DFT results

Mg₇ZnO₈ in #10, Cl_{O} (site 4 of 4), 12.5% Cl by r²SCAN -> lattice constant a 5.344 Å, lattice constant b 3.009 Å, lattice constant c 11.13 Å, mean distance from the doped site to its 6 nearest neighbours 2.680 Å, change in volume per atom 19.20 %
Hf₄TaS₆Te₄ in #164 by r²SCAN+D3(BJ) -> lattice constant a 3.702 Å, lattice constant c 31.44 Å
delta3-molybdenum mononitride by GGA-PBEsol -> lattice constant a 5.681 Å, lattice constant c 5.631 Å [lab value: a = 5.725, c = 5.608 Å (hexagonal, N superlattice)]
Mg2SnSiO6 in R3 by r²SCAN -> lattice constant a 5.028 Å, lattice constant c 13.63 Å